{"formula": "Cl deposited randomly on bcc Mo(110) to an areal density of 3.6 atoms nm⁻² and annealed", "case": "averaged over 2 configurations, surface cell area 112 Å²", "xc": "DFT-r2SCAN", "remark": "not checked against measurements", "k∥-conserving fraction of electron reflection": 0.55, "interband reflection probability of electrons": 0.30}